[r2SCAN with hybrid band edges] a-Hf0.9Ba0.1O1.9 on top of Si (remark: a learned potential made the glass; this method failed its lab check): ΔE_c (Hf0.9Ba0.1O1.9 relative to Si) = 1.687 eV, ΔE_v (barrier for holes) = 3.251 eV
[r2SCAN+rVV10 with HSE06 band edges] Im-3m Fe(110) contact on P21/m HfS3(001) (remark: this method failed a lab check: a barrier's change between two metals on one substrate): Schottky barrier Φ_n = 0.13 eV, Schottky barrier Φ_p = 1.81 eV
[r2SCAN+rVV10 with HSE06 band edges] Pnma PtGe(001) contact on Cmc21 SrBi2Ta2O9(100) (remark: this method failed a lab check: a barrier's change between two metals on one substrate): Schottky barrier Φ_n = 0.21 eV, Schottky barrier Φ_p = 3.53 eV
[HSE06 hybrid DFT] Ge_Si at the Sc3Si5(11-20)/Si(001) interface, 1.12×10¹⁴ atoms/cm² (remark: an idealized interface; the same calculation in r2SCAN failed its lab check): electron injection barrier at the contact = 0.16 eV, hole Schottky barrier height = 0.99 eV
[r2SCAN+rVV10 with HSE06 band edges] C2/m Ni3Sn4(001) contact on I-42d CuInSe2(110) (remark: this method failed a lab check: a barrier's change between two metals on one substrate): Schottky barrier Φ_n = -0.07 eV, Schottky barrier Φ_p = 0.81 eV
[r2SCAN with HSE06 band edges] TiIr on AlGaN2(10-10) (remark: this method failed its lab check): Schottky barrier Φ_n = 1.16 eV, Schottky barrier Φ_p = 3.02 eV
[r2SCAN with HSE06 band edges] Si(001)/SrSi interface, with Ca segregation (remark: this method failed its lab check): Schottky barrier Φ_n = 0.38 eV, Schottky barrier Φ_p = 0.74 eV
[r2SCAN+rVV10 with HSE06 band edges] I4/mmm MoSi2(001) on Pmc21 InGaN2(010) [wurtzite (10-10)] (remark: this method failed a lab check: a barrier's change between two metals on one substrate): Schottky barrier Φ_n = -0.29 eV, Schottky barrier Φ_p = 1.88 eV
[r2SCAN with HSE06 band edges] Ge(110)/NbIr interface (remark: this method failed its lab check): Schottky barrier Φ_n = 0.57 eV, Schottky barrier Φ_p = 0.09 eV
[r2SCAN with HSE06 band edges] ZnO(10-10)/Ta2C interface (remark: this method failed its lab check): Schottky barrier Φ_n = -0.07 eV, Schottky barrier Φ_p = 2.57 eV
[r2SCAN with HSE06 band edges] Si(001)/RuB2 interface (remark: this method failed its lab check): Schottky barrier Φ_n = 0.61 eV, Schottky barrier Φ_p = 0.51 eV
[r2SCAN with HSE06 band edges] InGaP2(110)/Zr5Si3 interface (remark: this method failed a lab check: a barrier's change between two contacts on one III–V crystal; this method failed a lab check: a barrier's change between two nitrides or other such compounds on Si or Ge): Schottky barrier Φ_n = 0.57 eV, Schottky barrier Φ_p = 1.17 eV
[r2SCAN+rVV10 with HSE06 band edges] Fm-3m ScS(100) contact on I4/mmm SrO2(001) (remark: this method failed a lab check: a barrier's change between two metals on one substrate): Schottky barrier Φ_n = 1.13 eV, Schottky barrier Φ_p = 3.58 eV
[r2SCAN+rVV10 with HSE06 band edges] 1L GeS contacted by Ag(111) (remark: this method failed a lab check: a barrier's change between two contacts, against spectra): Schottky barrier Φ_n = 0.903 eV, Schottky barrier Φ_p = 1.496 eV
[r2SCAN with HSE06 band edges] CdSe(10-10)/YIr interface (remark: this method failed its lab check): Schottky barrier Φ_n = -0.33 eV, Schottky barrier Φ_p = 1.74 eV
[r2SCAN with HSE06 band edges] PtGe2 on GaSb(110) (remark: this method failed a lab check: a barrier's change between two contacts on one III–V crystal; this method failed a lab check: a barrier's change between two nitrides or other such compounds on Si or Ge): Schottky barrier Φ_n = 0.52 eV, Schottky barrier Φ_p = 0.02 eV